At the HSE06 (partly with r2SCAN force constants) + T-matrix and Boltzmann transport level, Cl(i) in 4H-SiC (polytype 4H, defect charge +1, defect conc. 1E20/cm3, temp. 300 K, RTA, excl. free-carrier scattering) (remark: the same calculation in r2SCAN missed its lab check on dopants that give free carriers; the defect's scattering is probably a little low) shows a frequency at which the cumulative κL reaches 50% of its total of 2.6 THz and a phonon mean free path at 50% cumulative thermal conductivity of 1700 nm.